gas-phase reaction AgCl(CNMe) → AgCl + CNMe, CNMe: methyl isocyanide
functional: a collision-limit estimate on r²SCAN-D4//PBE0-D3(BJ)
remark: not checked against measurements
common logarithm of an upper bound on the high-pressure-limit rate constant in s⁻¹ at 200 °C: -2.3
common logarithm of an upper bound on the high-pressure-limit rate constant in s⁻¹ at 300 °C: 1.2
common logarithm of an upper bound on the high-pressure-limit rate constant in s⁻¹ at 400 °C: 3.7

the gas-phase dissociative electron attachment e⁻ + MoEtCl4 → MoEtCl3⁻ + Cl
functional: B2GP-PLYP-D3(BJ)//ωB97X-D3(BJ)
remark: not checked against measurements
thermodynamic energy threshold E_thr at 0 K: 0.08 eV

HfZrO4 (Pc), K migration by the interstitial mechanism, an ordered alloy, path: the lowest for long-range travel along one line, charge +1
functional: r²SCAN
remark: not checked against measurements
E_mig: 1.65 eV

gas-phase dissociative ionization e⁻ + BH2Me → BHMe + H⁺ + 2 e⁻
functional: B2GP-PLYP-D3(BJ)//ωB97X-D3(BJ)
remark: not checked against measurements
thermodynamic energy threshold E_thr at 0 K: 17.94 eV

pair of neutral Ni and Kr atoms in vacuum, lowest state found, head-on (180° c.m. scattering), c.m. energies
functional: scalar-relativistic MP2
remark: not checked against measurements; far from CCSD(T), as second order isn't enough
minimum interatomic separation R_min in a collision at 1 eV: 1.702 angstrom
minimum interatomic separation R_min in a collision at 3 eV: 1.620 angstrom
minimum interatomic separation R_min in a collision at 10 eV: 1.455 angstrom

amorphous HfO2 film on a monolayer of WS2, model's only O atom bonded to one H and one Hf in the amorphous HfO2 in a stack
functional: PBEsol on HSE06+D3(BJ) geometries
remark: atoms' shifts narrowly missed their lab check; one small model of the interface
O 1s binding energy shift in the initial-state approximation, relative to the average binding energy in the interior of the amorphous HfO2: -0.54 eV

surface reaction RuO(OH)_ads → RuO_ads + OH_ads over Ru(10-15)
functional: rev-vdW-DF2
remark: the barrier may be too low, as DFT didn't follow the whole path
Ru–O distance in the transition state, breaking bond: 2.61 angstrom
imaginary frequency of the transition state (magnitude, rigid slab): 173 cm^-1
net atomic Bader charges summed over the adsorbate in the transition state: -1.00 e
ZPE correction to the forward barrier: -0.02 eV

silver (100) surface, bare before adsorption, with 12.0 × 10¹⁴ Br atoms/cm² adsorbed, reaction HBr(g) → Br(surface) + 1/2 H2(g), 1.33 nm^2 surface supercell
functional: r²SCAN+rVV10
remark: this method missed its lab check; a rebuilt layer, which a real surface needn't reach
mean ΔE_rxn from zero up to this coverage: -0.98 eV

clean (110) surface of tungsten, reaction MoCp2H2 → C10H11Mo* + H* (by C-H scission; MoCp2H2 = bis(cyclopentadienyl)dihydridomolybdenum) at a full inhibitor layer of bis(dimethylamino)dimethylsilane (bound by SiMe2(NMe2)2 → SiC4H12N* + C2H6N*; 1.3 per nm²), simulation cell cross-section 1.48 nm²
functional: optB88-vdW//r²SCAN+rVV10
remark: not checked against measurements; other bonds change too; the inhibitors move aside, over an unknown barrier
energy of the adsorbed products relative to the separated reactants: -0.39 eV

wurtzite GaN (P63mc), Si on N's site, net spin 2 μB at charge +1 and 1 μB at charge 0
functional: DD-r²SCAN
remark: one charge is never the lowest (negative U); the same atoms are lower as another defect; such values missed their lab check
vertical emission energy for radiative electron capture at charge state +1: 1.72 eV
E_abs for electron photoemission to the conduction band from q = 0 (vertical): 2.80 eV
vertical transition energy for radiative hole capture, initial charge state 0: 0.90 eV
vertical photoionization energy for hole emission from charge state +1: 1.98 eV

monoclinic ZrO2 (P21/c), Fe on Zr's site, charge 0, spin 2, about C1 symmetry, nucleus: O with 1 Fe at 1.82 Å and 2 Zr at 2.15 to 2.20 Å, 1.82 Å from the atom with the most spin
functional: PBEsol on HSE06 geometries
remark: the ground state is unsure
Fermi contact hyperfine coupling a_iso of ¹⁷O: -4.04 MHz
anisotropic part b of the ¹⁷O hyperfine interaction (A∥ = a_iso + 2b): 3.71 MHz
¹⁷O C_Q: -4.23 MHz
spin-up minus spin-down electron count in the atom's Voronoi cell: 0.162 electrons

rocksalt SrO/BaO (110) superlattice, 2 and 2 cation planes in turn, stress-free, space group Pmmn
functional: r²SCAN+rVV10
remark: not checked against measurements
relative contribution of O orbitals to the VB edge: 0.85
relative contribution of Ba orbitals to the VB edge: 0.13
Ba character of the CBM: 0.48
Sr character of the CBM: 0.48

the Σ83 (735)[11-2] symmetric tilt grain boundary in rock-salt TaC
functional: r²SCAN
r_max of interstitial sites (site centre to nearest nucleus): 2.09 angstrom

a-InGaZnO4 model prepared by cooling at 270 K/ps, Ga atom (bonded to 5 O; 3.80 Å from the defect) at an O vacancy (charge +2; the missing O was bonded to 1 In and 2 Ga; nearest metals Ga at 2.1 Å, In at 2.2 Å, Ga at 2.4 Å, Zn at 3.0 Å and Ga at 3.0 Å)
functional: r²SCAN
remark: not checked against measurements; a learned potential made the glass; includes a lasting rearrangement of the glass; without the cell's charged background, about 0.2 eV higher per unit of positive charge; with the core hole its sign may differ
initial-state ΔBE(Ga 1s) vs. the Ga mean in the defect-free film: -0.06 eV
initial-state contribution to the Ga 1s binding energy shift, referenced to the same atom with no defect present: -0.02 eV

gas-phase dissociation SnCl2(SMe2) → SnCl2 + Me2S
functional: ωB97M-V//ωB97X-D3(BJ)
remark: not checked against measurements
bond dissociation energy at 0 K: 0.84 eV

antipolar Pbca phase of Hf0.5Zr0.5O2 with Mg substituted on 3.12% of the cation sites and 1.56% of the O sites vacant for charge compensation, -1% biaxial strain relative to the polar phase's (001) plane, lowest-energy orientation for this phase, one Zr16Hf15MgO63 SQS cell
functional: r²SCAN+rVV10
remark: not checked against measurements
calculated band-gap energy (counting any defect levels): 4.28 eV

3C-SiC, C self-interstitial, most stable geometry for each charge state
functional: DD-r²SCAN
remark: not checked against measurements
relaxation volume for q = +2, E_F at the VBM: 11.2 Å³
relaxation volume ΔV_rel of the +2 charge state, Fermi energy at the conduction band edge: 10.5 Å³
min. slope of formation energy vs. (001) biaxial tensile strain across orientational variants of the defect, q = +2, E_F = VBM: -257 meV/%
maximum dE_f/dε over defect orientations for biaxial tensile strain in the (001) plane, q = +2, E_F at the VBM: -145 meV/%
lowest slope of formation energy vs. tensile strain among defect orientations, uniaxial stress along [110], charge +2, Fermi level at the valence band maximum: -136 meV/%
max ∂E_form/∂ε for [110] uniaxial stress, tension positive, maximum taken over orientations, charge state q = +2, ε_F = VBM: -77 meV/%

monoclinic (P21/c) Hf0.5Zr0.5O2 where La and Al occupy 3.12% and 3.12% of the cation sites and compensating vacancies occupy 1.56% of the O sites, unstressed, disorder represented by a single Hf15Zr15LaAlO63 quasirandom cell
functional: r²SCAN+rVV10
average Bader charge of La: 2.13 e
average Bader charge of Hf: 2.72 e
average Bader charge of Zr: 2.68 e
average Bader charge of Al: 2.60 e
average Bader charge of O: -1.36 e

clean Si(001)-(2×1) terraces separated by rebonded SB steps, reaction SiH4(g) → SiH3* + H* (dissociative adsorption) at two neighbouring rebonded atoms at a step's foot (bare Si and bare Si), periodic surface cell, 4.73 nm²
functional: transition-state theory on rev-vdW-DF2//r²SCAN+rVV10
remark: r2SCAN+rVV10 missed its lab check on barriers; the steps were kept buckled, though a level form with spins is lower in some methods
log10 of the reaction rate per free site in s⁻¹ from the gas at 1 Torr and 400 °C: 4.3
log10 of the reaction rate per free site in s⁻¹ from the gas at 1 Torr and 600 °C: 4.0
log10 of the reaction rate per free site in s⁻¹ from the gas at 1 Torr and 800 °C: 3.9
log10 of the reaction rate per free site in s⁻¹ from the gas at 1 Torr and 1000 °C: 3.9
lg(k/s⁻¹), adsorbed state → TS, at 400 °C: 10.5
lg(k/s⁻¹), adsorbed state → TS, at 600 °C: 10.8

amorphous In-Zn oxide (In:Zn = 1:2), O atom (bonded to 2 In and 2 Zn; 2.97 Å from the defect) at interstitial H (charge -1; as H on metal; nearest metals Zn at 1.6 Å, In at 2.3 Å, In at 2.5 Å, Zn at 2.8 Å and In at 3.1 Å)
functional: r²SCAN
remark: not checked against measurements; a learned potential made the glass; the structure isn't a minimum in HSE06; usually not the lowest form at this charge; includes a lasting rearrangement of the glass; without the cell's charged background, about 0.2 eV higher per unit of positive charge; with the core hole its sign may differ
initial-state ΔBE(O 1s) vs. the O mean in the defect-free film: -0.18 eV
initial-state contribution to the O 1s binding energy shift, referenced to the same atom with no defect present: 0.10 eV

Al(CH3CH(CH2)CH3)2Br adsorbed on Al/Sc-terminated Al3Sc(111)
functional: optB88-vdW//rev-vdW-DF2
remark: the same calculation in rev-vdW-DF2 missed its lab check on binding energies
free energy of adsorption with harmonic vibrational contributions at 200 °C and 10 Pa: -0.57 eV
free energy of adsorption with harmonic vibrational contributions at 300 °C and 10 Pa: -0.27 eV
free energy of adsorption with harmonic vibrational contributions at 400 °C and 10 Pa: 0.03 eV

SiH3N(C(CH3)(NCH3))(CH3) adsorbed on Sc/Si-terminated ScSi(010) (axes c < a < b)
functional: optB88-vdW//rev-vdW-DF2
remark: the same calculation in rev-vdW-DF2 missed its lab check
adsorption energy, with more negative values meaning stronger binding: -2.46 eV
reaction energy of formation from gaseous CH4, NH3, SiH4 and H2: 1.71 eV

amorphous In2O3, O atom (bonded to 4 In; 3.02 Å from the defect) at an O vacancy (charge 0; the missing O was bonded to 3 In; nearest metals In at 1.5 Å, In at 1.8 Å, In at 3.0 Å, In at 3.6 Å and In at 3.7 Å)
functional: HSE06 on r²SCAN geometries
remark: such values missed their lab check; a learned potential made the glass
¹⁷O quadrupolar coupling constant C_Q: -2.72 MHz

gas-phase reaction Mo(O)HF2 → MoOF + HF
functional: transition-state theory on ωB97M(2)//ωB97M-V
remark: not checked against measurements; the saddle lies below the separated products; the products need a change of spin
decadic logarithm of k∞ in s⁻¹ at a temperature of 200 °C: -11.5
decadic logarithm of k∞ in s⁻¹ at a temperature of 300 °C: -7.1
decadic logarithm of k∞ in s⁻¹ at a temperature of 400 °C: -4.0

SiO2 film on the Si(110) substrate in model 2, Si dangling bond (backed by three Si, a centre of the Pb family) (charge -1; 0.9 Å into the Si from the interface; nearest its centre are Si at 0.0 Å, Si at 2.4 Å and Si at 2.4 Å) in a stack
functional: PBEsol on HSE06 geometries
remark: atoms' shifts narrowly missed their lab check; one small model of the interface
defect-induced O 1s BE shift in the initial-state approximation (one atom, 3.9 Å from the defect center): -0.35 eV
defect-induced Si 2p BE shift in the initial-state approximation (one atom, 4.0 Å from the defect center): -0.39 eV
defect-induced Si 2p BE shift in the initial-state approximation (one atom, 4.1 Å from the defect center): -0.38 eV

Si–O bond cleavage in Si(OSiH3)3-OH (a cluster model of SiO2) by H3PO4 together with H3O⁺ in aqueous solution, 3 additional explicit water molecules, 1 M preassociated etchant, associative pathway
functional: LC-ωPBE-D3(BJ)/SMD//B3LYP-D4
remark: this method missed its lab check; the change with temperature is unreliable
lg(k/s⁻¹) per bond from Eyring theory at 80 °C and c(preassociated etchant) = 1 mol/L: 3.3
lg(k/s⁻¹) per bond from Eyring theory at 160 °C and c(preassociated etchant) = 1 mol/L: 3.1

pristine copper (110) surface, recoil ejection of Cu from the surface, kick along the outward normal to the Cu atom, which has 7 Cu-Cu bonds to the surface and is outermost, 0.72 nm² cell at 0 K
functional: r²SCAN
remark: this method missed its lab check on differences between elements' cohesive energies
vertical dissociation energy for removing a neutral copper atom at fixed geometry: 4.24 eV

gas-phase dissociation Me2S2 → CH3SSCH2 + H, parent molecule: dimethyl disulfide
functional: PBE0-D3(BJ)//ωB97X-D3(BJ)
remark: not checked against measurements
bond dissociation energy at 0 K: 3.90 eV

interstitial H in amorphous In-Ga-O with an In/Ga atomic ratio of 2/1, independent structural model 6 with 180 atoms
functional: HISS + transition-state theory with r²SCAN prefactors
remark: a learned potential made the glass; the activation energy is too high, to judge by measurements
E_a of defect diffusion in charge state +1, 100–400 °C: 1.52 eV
log10 of the diffusion prefactor in cm²/s (charge +1, 100 to 400 °C): -1.1

O2/Ge(100)-p(2×2), clean surface with buckled dimers, molecular adsorbate, areal density 0.78 nm⁻²
functional: r²SCAN+rVV10
remark: at best metastable, as a reacted form is lower in r2SCAN+rVV10
total Bader charge summed over the adsorbate atoms, net of nuclear charge: -1.19 e
vacuum level shift ΔE_vac due to adsorption: 0.49 eV
absolute value of the Hirshfeld magnetic moment on the adsorbate: 0.00 Bohr magnetons

exchange reaction SiF4(g) + Al(C2H5)3(g) → SiF3CH2CH3(g) + Al(C2H5)2F(g)
functional: transition-state theory with Eckart tunneling on PW6B95-D3(BJ)//ωB97X-D3(BJ)
remark: not checked against measurements
base-10 logarithm of the limiting high-pressure rate constant k_∞ in cm³ molecule⁻¹ s⁻¹ at 100 °C: -19.0
base-10 logarithm of the limiting high-pressure rate constant k_∞ in cm³ molecule⁻¹ s⁻¹ at 200 °C: -18.2
base-10 logarithm of the limiting high-pressure rate constant k_∞ in cm³ molecule⁻¹ s⁻¹ at 300 °C: -17.6
base-10 logarithm of the limiting high-pressure rate constant k_∞ in cm³ molecule⁻¹ s⁻¹ at 400 °C: -17.2

layered hexagonal Al0.75Sc0.25N doped with 8.33 cat% B, held flat, in-plane cell vectors of the wurtzite phase's (0001) plane scaled by 0% biaxial strain, one special quasi-random Al32Sc12B4N48 cell
functional: r²SCAN+rVV10
remark: not checked against measurements
a-axis lattice constant: 3.206 angstrom
cell parameter c: 4.557 angstrom